When HfZrTi2Ge4Si4 (space group C222) (+1.5% uniaxial strain along [010], other dimensions held) is calculated with r2SCAN, the average nearest-neighbor distance is 2.655 angstrom, the distance from titanium to the closest atom in its first coordination shell is 2.683 angstrom and the first-shell Ti bond distance (max.) is 2.965 angstrom.